Calculated properties

Compound; Symmetry; System; Theory; Remark; ²⁹Si isotropic hyperfine coupling constant [MHz]; Anisotropic HF interaction constant b for ²⁹Si (defined by A∥ = a + 2b) [MHz]
diamond cubic Si; Fd-3m, cubic; complex formed by substitutional tellurium and substitutional bismuth (Te_Si–Bi_Si), charge 0, spin 1/2, about C3v symmetry, nucleus: Si with 4 Si at 2.36 Å, 4.48 Å from the atom with the most spin, mean of 3 alike, the higher in isotropic coupling's size of 2 such; r2SCAN on HSE06 geometries; "probably depends on the cell's size; the isotropic part lacks core polarization"; -20.9; 0.17